formula & symmetry & system & functional & result \\
\hline
In2Se2S & #160 & - & r²SCAN+rVV10 & volume 26.3 Å3/atom \\
cubic BaTiO3 & Pm-3m & (211) surface & r²SCAN+rVV10 & surface energy 1.20 J m⁻² \\
Be3Zn2Si5N10(100) surface & #82 & - & r2SCAN & surface energy 3.34 J m⁻² \\
Co3ZrMgCaNaSi3 & #129 & - & r²SCAN+rVV10 & formation energy from the elements -0.52 eV/atom \\
Al2Nb3Ti2Si2 & #62 & - & r2SCAN & bulk modulus B 154 GPa \\
AlBe2CN & #185 & - & r2SCAN & bulk modulus B 178 GPa \\
HgAg2GeTeSe3 & #8 & neutral Ag vacancy, Ag-rich conditions & r²SCAN+rVV10 & E_f 0.32 eV \\
PbIr4W & #139 & - & r2SCAN & computed band gap Eg 0.00 eV \\